Computed values

Compound	Space group	Method	Result	lab value
SnPbS2	Cm, monoclinic	rev-vdW-DF2	lattice parameter a 21.63 angstrom; length of lattice vector b 4.164 angstrom; c-axis lattice parameter 7.215 angstrom; ρ 6.343 g/cm^3; average nearest-neighbour interatomic distance 2.909 angstrom; interaxial angle β in the conventional cell 109.5 deg	SnPbS2 (teallite, Pnma): density 6.501 g/cm³
GaFe2N	P2_1, monoclinic	DFT-PBEsol	DOS within ~0.2 eV of E_F 0.632 states/eV per atom; spin polarization near the Fermi level -55.17 %; largest local magnetic moment (spin contribution) 1.609 μB	-